DFT results

Compound	Symmetry	Case	Theory	Remark	Result
(001) KPrSiS<sub>4</sub> surface	#4	terminated by K over S, from the bulk band edges	HSE06 hybrid DFT	4f levels left out	ionization potential 4.98 eV
Ta4SiC2	Cmcm	(001) surface, ending in half a plane of TaSi over Ta	r2SCAN meta-GGA	-	outer atoms move out from slab middle (Si) -0.11 Å; outer atoms move out from slab middle (Ta) -0.25 Å
Mg<sub>2</sub>GeSe<sub>4</sub>	#62	germanium-on-selenium antisite, 8d: 0.17, 0.52, 0.25	r2SCAN with HSE06 band edges	-	transition level above valence band (+3/+2) 0.18 eV; transition level below conduction band (+3/+2) 2.24 eV; transition level above valence band (+2/0) 1.18 eV; transition level below conduction band (+2/0) 1.25 eV; transition level above valence band (0/-1) 1.95 eV; transition level below conduction band (0/-1) 0.48 eV
BiMnGaO5	Pbam	(100) surface, ending in BiO2 over GaO2, from the bulk band edges	r2SCAN+U	-	electron affinity 4.40 eV